Relaxed structures from a DFT study of a Ga vacancy near the interface of HfO2 on GaN(0001)

They can include metastable forms and reference structures, such as a clean host or a free molecule. Learned potentials proposed many of the starting structures, and made any amorphous part.

A periodic cell (Ga74H4Hf36N75O73, charge +2, net moment 1 μB), relaxed in r2SCAN:
262
Lattice="11.4785 0 0 -0.4415 11.47 0 0.3635 -0.1144 23.3649" pbc="T T T"
N 6.698 0.456 0.084
N 8.926 2.645 0.1
N 5.762 3.419 0.075
N 2.532 3.995 0.091
N 10.95 4.751 0.143
N 1.783 7.053 0.081
N 10.212 7.898 0.094
N 0.971 10.289 0.097
N 0.541 1.623 0.193
N 6.98 8.684 0.185
N 4.137 9.408 0.195
N 7.992 5.667 0.275
N 4.861 6.434 0.288
N 9.306 10.966 0.317
N 3.654 1.032 0.376
Ga 4.323 4.566 0.645
Ga 0.513 8.466 0.664
Ga 8.799 9.122 0.703
Ga 2.769 10.655 0.74
Ga 8.465 0.887 0.781
Ga 10.709 2.944 0.824
Ga 7.524 3.827 0.793
Ga 1.23 5.289 0.758
Ga 9.814 6.133 0.824
Ga 3.459 7.701 0.795
Ga 5.821 10.122 0.817
Ga 5.379 1.673 0.871
Ga 2.212 2.232 0.895
Ga 6.669 6.925 0.905
Ga -0.364 11.422 0.977
N 4.388 4.573 2.708
N 1.317 5.338 2.73
N 0.472 8.432 2.673
N 8.849 9.174 2.718
N 2.699 10.714 2.738
N 8.447 0.807 2.751
N 5.357 1.599 2.817
N 2.237 2.292 2.837
N 10.644 3.035 2.796
N 7.533 3.869 2.78
N 9.725 6.137 2.793
N 3.501 7.692 2.793
N 5.813 10.024 2.776
Ga 4.827 6.378 2.887
N 6.632 6.912 2.86
N 11.077 11.446 2.878
Ga 1.737 7.128 3.332
Ga 4.04 9.47 3.339
Ga 6.693 0.326 3.417
Ga 3.585 1.019 3.397
Ga 8.868 2.58 3.414
Ga 5.761 3.391 3.426
Ga 2.643 4.089 3.399
Ga 11.04 4.833 3.398
Ga 10.191 7.933 3.368
Ga 7.105 8.723 3.413
Ga 0.957 10.171 3.399
Ga 9.283 10.952 3.404
Ga 0.472 1.778 3.458
Ga 7.969 5.635 3.467
N 1.543 7.047 5.253
N 10.19 7.917 5.349
N 4.12 9.675 5.257
N 6.695 0.332 5.364
N 3.589 1.029 5.356
N 0.473 1.793 5.404
N 8.85 2.592 5.383
N 5.717 3.47 5.391
N 2.671 4.098 5.365
N 11.016 4.84 5.368
N 7.878 5.694 5.43
N 7.119 8.703 5.375
N 0.94 10.188 5.361
N 9.307 10.967 5.365
Ga 11.523 -0.005 5.995
Ga 8.46 0.792 6.023
Ga 5.345 1.585 5.977
Ga 2.252 2.28 5.991
Ga 10.622 3.06 6.043
Ga 7.526 3.871 6.033
Ga 1.312 5.299 6.013
Ga 9.727 6.147 6.02
Ga 0.468 8.438 6.018
Ga 8.897 9.195 6.035
Ga 5.855 10.007 6.009
Ga 2.685 10.71 5.996
Ga 4.332 4.658 6.143
Ga 6.628 7.039 6.186
N 4.376 6.905 6.476
N 3.824 7.421 7.684
N 11.573 -0.036 7.946
N 5.41 1.473 7.91
N 2.306 2.232 7.931
N 5.884 9.901 7.94
N 2.767 10.616 7.925
N 8.498 0.721 7.973
N 10.691 3.036 8.012
N 7.606 3.796 7.977
N 4.52 4.511 8.035
N 1.411 5.272 7.957
N 9.818 6.095 7.977
N 0.565 8.354 7.955
N 8.947 9.149 7.988
N 6.763 6.87 8.09
Ga 3.653 0.963 8.546
Ga 1.898 7.047 8.499
Ga 4.138 9.355 8.499
Ga 6.728 0.213 8.6
Ga 0.551 1.732 8.606
Ga 8.917 2.496 8.607
Ga 5.851 3.221 8.584
Ga 2.741 3.991 8.6
Ga 8.078 5.568 8.64
Ga 0.981 10.161 8.564
Ga 11.119 4.828 8.655
Ga 5.051 6.236 8.731
Ga 10.251 7.867 8.655
Ga 7.202 8.675 8.705
Ga 9.39 10.927 8.654
N 6.731 0.174 10.536
N 3.68 0.973 10.462
N 5.851 3.22 10.497
N 2.793 3.996 10.515
N 1.877 7.087 10.489
N 4.071 9.352 10.465
N 0.973 10.175 10.486
N 0.592 1.741 10.572
N 8.923 2.462 10.569
N 8.028 5.56 10.574
N 4.933 6.316 10.633
N 10.237 7.859 10.603
N 7.173 8.663 10.635
N 9.412 10.916 10.612
N 11.144 4.84 10.656
Ga 10.705 3.009 11.091
Ga 7.585 3.758 11.09
Ga 1.509 5.264 11.133
Ga 0.533 8.413 11.085
Ga 2.753 10.671 11.063
Ga 8.473 0.645 11.189
Ga 5.429 1.455 11.188
Ga 2.395 2.22 11.15
Ga 4.552 4.474 11.172
Ga 6.739 6.877 11.204
Ga 3.602 7.627 11.197
Ga 11.616 -0.046 11.259
Ga 9.753 6.104 11.325
Ga 5.797 9.91 11.266
Ga 8.945 9.146 11.382
O 2.526 11.001 12.841
O 10.611 2.789 12.935
O 7.528 3.659 12.946
O 2.087 5.266 12.941
H 8.943 9.23 12.928
O 5.405 1.24 12.986
O 2.524 2.36 13.033
O 4.825 4.173 12.981
O 6.438 6.877 13.023
O 0.665 8.593 12.958
O 0.353 0.065 13.124
O 8.322 0.589 13.102
O 9.278 6.245 13.084
O 3.397 7.851 13.059
O 5.617 9.892 13.11
Hf 8.83 2.447 13.922
Hf 1.535 7.023 13.904
Hf 0.704 1.918 14
Hf 6.455 5.077 14.115
Hf 3.924 0.808 14.165
Hf 5.136 8.023 14.185
Hf 1.235 10.18 14.319
Hf 3.36 4.329 14.364
O 4.705 6.014 14.612
Hf 6.872 11.081 14.635
O 11.445 5.964 14.691
Hf 9.436 6.176 15.024
O 6.809 9.003 14.966
O 8.958 4.091 15.069
O 3.087 10.424 15.147
O 1.89 0.789 15.158
O 1.489 3.406 15.2
O 10.463 1.822 15.366
O 2.422 5.905 15.442
O 7.743 1.69 15.52
O 3.983 2.521 15.458
O 1.445 8.274 15.474
O 5.556 0.376 15.556
O 7.438 6.314 15.587
O 6.025 4.088 15.802
O 11.325 10.155 15.781
O 8.537 10.714 15.869
O 4.292 8.358 16.109
O 9.695 7.935 16.225
Hf 0.697 4.94 16.343
Hf 7.828 8.829 16.645
Hf 10.705 0.162 16.671
Hf 6.004 2.208 16.709
Hf 4.179 10.366 16.846
Hf 9.363 3.128 16.92
O 9.978 5.258 16.878
Hf 2.517 2.191 17.037
Hf 2.985 7.12 17.013
O 6.227 10.159 17.121
Hf -0.004 8.589 17.159
O 4.65 5.858 17.32
O 2.424 4.334 17.374
Hf 6.686 5.451 17.423
O 0.84 1.181 17.549
O 0.715 6.596 17.527
O 7.537 3.434 17.597
O 11.387 3.579 17.6
O 3.547 0.496 17.697
O 2.074 8.908 17.847
O 6.896 7.496 17.91
O 9.795 1.415 18.044
O 4.417 2.811 18.105
O 10.645 10.188 18.19
O 6.115 0.922 18.365
O 8.197 9.565 18.654
Hf 3.83 4.712 18.791
O 8.399 5.776 18.841
O 4.424 9.832 18.846
Hf 10.388 5.619 18.869
O 3.068 6.72 19.092
O 10.359 7.645 19.133
Hf 6.38 10.57 19.137
Hf 11.518 2.246 19.183
O 5.867 4.822 19.236
O 2.139 2.675 19.324
Hf 4.293 1.123 19.617
O 10.058 3.709 19.624
Hf 7.918 7.582 19.703
Hf 2.84 8.956 19.706
Hf 9.635 10.472 19.94
O 11.372 0.568 20.321
O 2.322 10.754 20.321
O 8.347 0.154 20.422
O 6.434 8.926 20.423
O 5.689 0.035 20.74
O 5.512 2.489 20.704
O 1.315 5.1 20.654
O 1.304 7.908 20.783
O 3.882 4.714 20.953
O 9.009 8.757 21.014
Hf 6.169 4.371 21.123
O 10.035 5.892 21.087
O 6.835 6.462 21.206
O 3.966 7.941 21.151
O 11.152 9.866 21.242
O 11.664 2.852 21.291
O 7.926 3.386 21.254
Hf 2.578 6.438 21.327
Hf 10.804 7.839 21.29
O 2.94 1.484 21.359
Hf 2.128 3.34 21.403
Hf 7.069 1.307 21.473
Hf 1.417 -0.041 21.603
Hf 9.978 3.917 21.657
Hf 5.766 8.056 22.02
H 8.268 5.763 22.64
H 3.963 1.029 22.721
H 9.767 10.863 22.669

A periodic cell (Ga74H4Hf36N75O73, charge +2, net moment 1 μB), relaxed in r2SCAN:
262
Lattice="11.4785 0 0 -0.4415 11.47 0 0.3635 -0.1144 23.3649" pbc="T T T"
N 6.71 0.414 0.091
N 8.956 2.58 0.059
N 5.793 3.341 0.052
N 2.553 3.95 0.074
N 10.976 4.707 0.126
N 4.91 6.355 0.069
N 1.832 7.005 0.098
N 10.253 7.867 0.081
N 0.987 10.249 0.11
N 0.551 1.559 0.183
N 8.024 5.629 0.228
N 6.982 8.622 0.16
N 9.312 10.909 0.312
N 3.669 0.973 0.403
N 4.095 9.345 0.377
Ga 4.356 4.529 0.63
Ga 7.565 3.779 0.734
Ga 0.562 8.416 0.677
Ga 8.82 9.061 0.697
Ga 8.487 0.841 0.774
Ga 10.73 2.898 0.805
Ga 1.254 5.245 0.751
Ga 9.849 6.099 0.799
Ga 5.891 10.094 0.79
Ga 5.394 1.626 0.889
Ga 2.223 2.196 0.878
Ga 6.642 6.829 0.912
Ga 3.538 7.498 0.86
Ga 2.712 10.644 0.855
Ga -0.365 11.365 0.986
N 4.391 4.543 2.598
N 8.448 0.752 2.744
N 7.593 3.829 2.702
N 1.351 5.302 2.722
N 9.803 6.106 2.749
N 0.524 8.39 2.681
N 8.867 9.122 2.703
N 5.794 9.958 2.744
N 2.242 2.237 2.825
N 10.663 2.993 2.779
N 6.68 6.837 2.803
N 3.606 7.569 2.821
N 2.716 10.658 2.803
N 5.375 1.575 2.855
N 11.079 11.396 2.883
Ga 5.793 3.415 3.293
Ga 4.916 6.24 3.348
Ga 6.693 0.261 3.406
Ga 3.592 0.985 3.413
Ga 8.883 2.532 3.386
Ga 2.675 4.042 3.356
Ga 11.086 4.793 3.391
Ga 8.061 5.593 3.404
Ga 1.8 7.086 3.356
Ga 10.232 7.894 3.364
Ga 7.115 8.643 3.375
Ga 0.955 10.127 3.435
Ga 9.284 10.898 3.405
Ga 0.476 1.731 3.455
Ga 4.039 9.377 3.453
N 5.844 4.054 5.159
N 5.375 5.658 5.171
N 2.621 4.023 5.337
N 1.595 7.043 5.283
N 10.226 7.915 5.34
N 7.102 8.59 5.339
N 4.05 9.472 5.345
N 6.7 0.212 5.356
N 3.546 0.992 5.366
N 0.445 1.742 5.399
N 8.842 2.535 5.357
N 11.09 4.796 5.361
N 8.168 5.635 5.351
N 0.923 10.168 5.383
N 9.283 10.917 5.362
Ga 8.446 0.743 6.02
Ga 2.202 2.24 6.005
Ga 10.623 3.037 6.03
Ga 7.633 3.91 5.983
Ga 1.339 5.296 6.036
Ga 9.86 6.137 6.019
Ga 6.768 6.792 5.99
Ga 0.484 8.415 6.043
Ga 8.868 9.137 6.017
Ga 5.772 9.816 6.012
Ga 2.69 10.589 6.01
Ga 11.053 11.424 6.007
Ga 5.267 1.175 6.069
Ga 4.231 4.523 6.14
N 5.363 1.486 7.916
N 2.246 2.27 7.942
N 7.566 3.805 7.924
N 6.665 6.856 7.94
N 11.513 -0.025 7.957
N 8.452 0.725 7.966
N 10.647 3.047 8.001
N 4.436 4.549 8
N 1.361 5.321 7.99
N 9.781 6.108 7.983
N 0.47 8.387 7.989
N 8.871 9.147 7.975
N 5.797 9.908 7.953
N 2.695 10.684 7.953
N 3.564 7.622 8.199
Ga 5.805 3.272 8.538
Ga 6.702 0.198 8.611
Ga 3.57 1.002 8.572
Ga 0.494 1.741 8.615
Ga 8.874 2.505 8.587
Ga 2.669 4.032 8.625
Ga 8.007 5.596 8.592
Ga 4.922 6.336 8.609
Ga 1.765 7.108 8.635
Ga 7.112 8.649 8.639
Ga 4.034 9.44 8.603
Ga 0.921 10.184 8.592
Ga 11.073 4.839 8.665
Ga 10.178 7.887 8.667
Ga 9.335 10.919 8.652
N 6.689 0.203 10.538
N 3.63 1.012 10.478
N 5.804 3.25 10.454
N 2.741 4.032 10.534
N 7.971 5.586 10.532
N 0.92 10.198 10.521
N 0.548 1.761 10.581
N 8.881 2.485 10.551
N 4.877 6.347 10.573
N 1.773 7.111 10.621
N 10.171 7.883 10.621
N 7.103 8.674 10.586
N 4.019 9.425 10.562
N 9.363 10.931 10.612
N 11.093 4.854 10.668
Ga 10.659 3.026 11.094
Ga 7.539 3.782 11.059
Ga 4.517 4.52 11.145
Ga 2.693 10.717 11.103
Ga 8.434 0.673 11.18
Ga 5.387 1.492 11.177
Ga 2.349 2.257 11.165
Ga 1.449 5.277 11.191
Ga 6.665 6.893 11.157
Ga 3.555 7.657 11.194
Ga 0.449 8.453 11.154
Ga 11.561 -0.02 11.282
Ga 9.691 6.119 11.312
Ga 5.762 9.939 11.28
Ga 8.86 9.16 11.362
O 10.597 2.809 12.942
O 7.514 3.674 12.919
H 8.828 9.249 12.91
O 2.493 11.047 12.875
O 5.375 1.285 12.975
O 2.503 2.394 13.044
O 4.821 4.226 12.958
O 2.079 5.277 12.983
O 6.413 6.904 12.99
O 0.625 8.639 13.021
O 0.323 0.102 13.148
O 8.309 0.622 13.09
O 9.237 6.226 13.081
O 3.395 7.876 13.08
O 5.628 9.937 13.13
Hf 8.813 2.478 13.918
Hf 1.556 7.066 13.916
Hf 0.7 1.952 14.013
Hf 6.479 5.111 14.096
Hf 3.92 0.838 14.179
Hf 5.142 8.044 14.188
Hf 3.383 4.367 14.369
Hf 1.228 10.216 14.352
O 4.727 6.04 14.625
Hf 6.876 11.102 14.618
O 11.459 5.996 14.688
Hf 9.451 6.196 15.018
O 6.818 9.02 14.961
O 8.93 4.118 15.067
O 1.884 0.819 15.169
O 1.505 3.427 15.234
O 3.089 10.453 15.168
O 10.461 1.87 15.391
O 7.742 1.7 15.505
O 3.994 2.549 15.463
O 2.443 5.946 15.46
O 1.455 8.297 15.509
O 5.567 0.395 15.551
O 7.451 6.342 15.567
O 6.042 4.111 15.786
O 11.327 10.178 15.811
O 8.553 10.743 15.857
O 4.299 8.385 16.123
O 9.716 7.953 16.228
Hf 0.723 4.978 16.341
Hf 7.853 8.862 16.624
Hf 10.709 0.19 16.682
Hf 6.023 2.229 16.703
O 10.022 5.266 16.847
Hf 9.394 3.161 16.917
Hf 4.204 10.402 16.852
Hf 2.533 2.228 17.047
Hf 3.007 7.155 17.044
O 6.249 10.169 17.131
Hf 0.012 8.61 17.183
O 4.677 5.889 17.33
O 2.448 4.38 17.399
Hf 6.715 5.466 17.406
O 0.848 1.221 17.546
O 7.558 3.443 17.581
O 0.74 6.61 17.567
O 3.556 0.523 17.693
O 11.421 3.643 17.651
O 6.946 7.507 17.881
O 2.081 8.918 17.894
O 9.816 1.448 18.056
O 4.446 2.839 18.099
O 10.674 10.221 18.211
O 6.116 0.921 18.356
O 8.239 9.593 18.642
Hf 3.877 4.729 18.79
O 8.46 5.776 18.79
Hf 10.447 5.604 18.864
O 4.44 9.871 18.856
O 10.36 7.652 19.125
Hf 6.405 10.576 19.148
Hf 11.543 2.257 19.19
O 5.912 4.836 19.232
O 3.175 6.789 19.158
O 2.188 2.658 19.318
Hf 4.307 1.126 19.614
O 10.074 3.707 19.636
Hf 8.023 7.599 19.629
Hf 2.875 9.001 19.745
Hf 9.66 10.494 19.956
O 11.384 0.593 20.349
O 2.338 10.802 20.32
O 8.361 0.165 20.431
O 6.476 8.882 20.371
O 1.395 5.135 20.65
O 5.544 2.497 20.68
O 5.712 0.043 20.754
O 1.35 7.917 20.81
O 3.936 4.72 20.95
O 9.047 8.771 21.017
Hf 6.188 4.372 21.124
O 10.104 5.891 21.066
O 6.962 6.435 21.127
O 11.191 9.88 21.241
O 0.241 2.879 21.283
O 7.95 3.392 21.253
Hf 2.66 6.465 21.333
Hf 10.847 7.848 21.289
O 3.998 8.089 21.3
O 2.974 1.496 21.391
Hf 2.182 3.36 21.387
Hf 7.086 1.328 21.487
Hf 1.429 -0.009 21.625
Hf 10.009 3.916 21.657
Hf 5.908 7.922 21.965
H 8.305 5.755 22.601
H 3.987 0.948 22.745
H 9.786 10.807 22.666

A periodic cell (Ga74H4Hf36N75O73, charge +3), relaxed in r2SCAN:
262
Lattice="11.4785 0 0 -0.4415 11.47 0 0.3635 -0.1144 23.3649" pbc="T T T"
N 6.721 0.406 0.084
N 8.958 2.6 0.082
N 5.791 3.355 0.074
N 2.558 3.959 0.104
N 10.996 4.721 0.14
N 1.816 7.023 0.086
N 10.248 7.873 0.097
N 1.001 10.249 0.11
N 0.565 1.58 0.181
N 7.007 8.652 0.202
N 4.164 9.368 0.195
N 8.034 5.625 0.258
N 4.895 6.387 0.319
N 9.334 10.929 0.321
N 3.672 0.976 0.38
Ga 4.356 4.513 0.634
Ga 0.55 8.429 0.687
Ga 8.829 9.088 0.703
Ga 8.488 0.843 0.767
Ga 10.741 2.909 0.803
Ga 7.557 3.778 0.759
Ga 1.271 5.269 0.777
Ga 9.86 6.104 0.808
Ga 3.488 7.666 0.819
Ga 5.834 10.077 0.845
Ga 2.795 10.6 0.769
Ga 5.4 1.608 0.867
Ga 2.239 2.187 0.882
Ga 6.71 6.884 0.89
Ga -0.335 11.379 0.978
N 8.469 0.759 2.746
N 4.434 4.512 2.711
N 0.522 8.385 2.704
N 8.885 9.134 2.72
N 5.384 1.528 2.81
N 2.266 2.244 2.83
N 10.681 3.003 2.783
N 7.579 3.814 2.75
N 1.368 5.325 2.754
N 9.783 6.101 2.777
Ga 4.87 6.327 2.841
N 3.546 7.641 2.795
N 5.816 9.962 2.809
N 2.737 10.652 2.772
N 6.686 6.855 2.859
N -0.374 11.408 2.879
Ga 6.719 0.261 3.415
Ga 3.608 0.965 3.395
Ga 0.498 1.739 3.441
Ga 8.911 2.528 3.391
Ga 5.813 3.316 3.36
Ga 2.673 4.046 3.363
Ga 11.095 4.799 3.388
Ga 8.037 5.575 3.4
Ga 1.805 7.107 3.438
Ga 10.235 7.898 3.365
Ga 7.135 8.678 3.382
Ga 0.982 10.134 3.413
Ga 9.312 10.914 3.391
Ga 4.05 9.394 3.452
N 5.825 3.317 5.337
N 2.686 4.064 5.344
N 6.72 0.234 5.369
N 3.599 0.993 5.361
N 0.484 1.761 5.392
N 8.898 2.534 5.368
N 11.103 4.806 5.367
N 8.024 5.583 5.374
N 1.768 7.105 5.372
N 10.213 7.896 5.356
N 7.142 8.674 5.361
N 4.058 9.435 5.389
N 0.946 10.17 5.379
N 9.328 10.945 5.357
Ga 11.537 -0.03 5.993
Ga 8.471 0.747 6.011
Ga 5.376 1.457 5.96
Ga 2.241 2.227 5.973
Ga 10.658 3.042 6.027
Ga 7.596 3.795 6.008
Ga 1.382 5.363 5.997
Ga 9.848 6.11 6.002
Ga 0.521 8.393 5.998
Ga 8.941 9.195 6.022
Ga 5.789 9.92 5.999
Ga 2.715 10.649 5.981
Ga 4.388 4.26 6.053
Ga 7.018 6.98 6.102
N 3.707 7.547 6.447
N 3.568 7.678 7.633
N 5.382 1.498 7.901
N 2.273 2.287 7.918
N 4.484 4.573 7.909
N 2.7 10.695 7.939
N 11.533 -0.007 7.951
N 8.473 0.731 7.966
N 10.671 3.052 8.003
N 7.591 3.804 7.95
N 1.381 5.333 7.972
N 9.787 6.113 7.972
N 6.697 6.888 7.966
N 0.475 8.407 7.971
N 8.888 9.169 7.983
N 5.817 9.921 7.953
Ga 3.607 1.032 8.544
Ga 6.715 0.245 8.602
Ga 0.524 1.754 8.611
Ga 8.905 2.5 8.603
Ga 5.841 3.245 8.558
Ga 2.696 4.046 8.581
Ga 8.05 5.567 8.62
Ga 5.035 6.243 8.629
Ga 4.08 9.606 8.636
Ga 0.926 10.204 8.585
Ga 11.079 4.83 8.66
Ga 1.63 7.084 8.654
Ga 10.174 7.897 8.667
Ga 7.14 8.712 8.684
Ga 9.358 10.947 8.664
N 6.695 0.21 10.537
N 3.639 1.015 10.456
N 5.81 3.269 10.459
N 2.764 4.041 10.49
N 7.976 5.591 10.542
N 4.874 6.37 10.519
N 4.023 9.417 10.528
N 0.926 10.206 10.507
N 0.561 1.772 10.573
N 8.889 2.487 10.559
N 1.801 7.123 10.563
N 10.183 7.883 10.616
N 7.117 8.691 10.607
N 9.372 10.942 10.62
N 11.103 4.864 10.66
Ga 10.668 3.029 11.101
Ga 7.549 3.781 11.083
Ga 0.457 8.469 11.149
Ga 2.689 10.733 11.1
Ga 8.436 0.676 11.207
Ga 5.388 1.5 11.174
Ga 2.362 2.263 11.155
Ga 4.517 4.523 11.15
Ga 1.466 5.271 11.172
Ga 6.687 6.91 11.17
Ga 3.558 7.667 11.198
Ga 11.572 -0.008 11.283
Ga 9.703 6.125 11.334
Ga 5.772 9.957 11.304
Ga 8.887 9.173 11.381
O 10.588 2.804 12.939
O 7.508 3.667 12.93
O 4.812 4.243 12.946
O 2.076 5.284 12.947
H 8.859 9.241 12.925
O 2.498 11.036 12.866
O 5.352 1.307 12.962
O 2.496 2.4 13.026
O 6.384 6.896 12.973
O 0.627 8.623 13
O 0.326 0.091 13.139
O 8.289 0.613 13.113
O 9.217 6.233 13.087
O 3.386 7.863 13.051
O 5.599 9.929 13.133
Hf 8.812 2.466 13.94
Hf 1.524 7.044 13.921
Hf 0.689 1.945 14.014
Hf 6.472 5.11 14.106
Hf 3.917 0.837 14.178
Hf 5.124 8.046 14.197
Hf 3.371 4.354 14.371
Hf 1.227 10.205 14.357
O 4.716 6.041 14.621
O 11.436 5.978 14.68
Hf 6.884 11.088 14.681
Hf 9.433 6.189 15.036
O 6.817 9.002 14.957
O 8.914 4.115 15.074
O 1.885 0.811 15.158
O 1.49 3.427 15.201
O 3.088 10.444 15.156
O 10.456 1.851 15.377
O 2.422 5.919 15.44
O 5.554 0.409 15.546
O 7.756 1.696 15.547
O 3.976 2.55 15.455
O 1.455 8.287 15.489
O 7.431 6.354 15.579
O 6.028 4.104 15.773
O 11.329 10.167 15.812
O 8.553 10.712 15.871
O 4.291 8.38 16.113
O 9.697 7.941 16.234
Hf 0.696 4.95 16.345
Hf 7.827 8.82 16.646
Hf 10.702 0.175 16.687
Hf 6 2.231 16.715
Hf 4.191 10.396 16.849
Hf 9.357 3.14 16.933
O 9.983 5.261 16.869
Hf 2.517 2.21 17.048
Hf 2.981 7.139 17.017
O 6.247 10.191 17.092
Hf -0.006 8.598 17.197
O 4.644 5.86 17.31
O 2.418 4.347 17.381
Hf 6.675 5.469 17.416
O 0.839 1.196 17.547
O 0.72 6.603 17.525
O 7.524 3.456 17.598
O 11.391 3.596 17.613
O 3.549 0.513 17.697
O 6.881 7.508 17.915
O 2.061 8.915 17.868
O 9.795 1.432 18.054
O 4.428 2.835 18.097
O 10.636 10.208 18.206
O 6.107 0.922 18.351
O 8.197 9.566 18.657
Hf 3.823 4.731 18.797
O 8.414 5.8 18.832
O 4.444 9.821 18.831
Hf 10.401 5.625 18.872
O 3.081 6.736 19.085
O 10.399 7.658 19.127
Hf 6.385 10.583 19.134
Hf 11.528 2.25 19.189
O 5.869 4.85 19.232
O 2.168 2.658 19.32
Hf 4.293 1.145 19.62
O 10.06 3.711 19.625
Hf 7.915 7.593 19.707
Hf 2.861 8.959 19.713
Hf 9.637 10.482 19.955
O 11.388 0.57 20.326
O 2.343 10.757 20.327
O 8.348 0.164 20.42
O 6.442 8.946 20.441
O 1.36 5.09 20.622
O 5.693 0.047 20.733
O 5.53 2.5 20.688
O 1.325 7.912 20.797
O 3.907 4.718 20.966
O 9.023 8.751 21.013
Hf 6.181 4.382 21.107
O 10.074 5.89 21.08
O 3.988 7.925 21.148
O 6.852 6.467 21.209
O 11.686 2.856 21.285
O 7.939 3.394 21.259
Hf 2.592 6.441 21.337
Hf 10.825 7.844 21.291
O 11.158 9.872 21.256
O 2.96 1.486 21.369
Hf 2.151 3.34 21.409
Hf 7.071 1.312 21.484
Hf 1.434 -0.046 21.612
Hf 9.993 3.911 21.652
Hf 5.779 8.059 22.028
H 8.305 5.736 22.627
H 3.985 0.958 22.724
H 9.807 10.817 22.674
